Computed values

Formula	Symmetry	System	Theory	Remark	Result
non-crystalline In–Ga–Zn oxide with [In]:[Ga]:[Zn] = 1:1:2	-	Zn atom (neighbours O at 1.91, 1.94 and 2.04 Å; H at 1.68 Å; nearest metal Zn at 2.72 Å; 1.68 Å from the defect) at an O vacancy holding one H (charge +1; as H on metal; the missing O was bonded to 1 In, 1 Ga and 2 Zn; nearest metals Zn at 2.0 Å, Zn at 2.0 Å, In at 2.2 Å, Ga at 2.5 Å and Zn at 3.4 Å)	HSE06 on r2SCAN geometries	such values missed their lab check; a learned potential made the glass	quadrupole coupling C_Q of ⁶⁷Zn 20.3 MHz; field-gradient asymmetry η 0.37
bare alpha-quartz SiO$_{2}$ (0001) with bridging-oxygen (siloxane) termination	-	reaction BCl3 → BCl2* + Cl* (dissociative adsorption), A$_{cell}$ = 1.44 nm²	HSE06-D3(BJ)//r2SCAN+rVV10 with a CCSD(T) cluster correction	not checked against measurements; may be largely strain	reaction energy (from the separated reactants to the product) 2.71 eV
Σ77 (8-23)[11-2] symmetric tilt grain boundary in fcc Rh	-	-	r2SCAN + Landauer transport	this method missed its lab check; a lower structure may exist	specific resistance 0.284 fΩ m²; mean electron reflection probability 40.2 %; Landauer conductance per area 1.413 ×10¹⁵ S/m²
Ir	Fm-3m	intrinsic stacking fault on (111), under 2% compressive biaxial strain in the plane	r²SCAN	rough	expansion normal to the fault 0.03 Å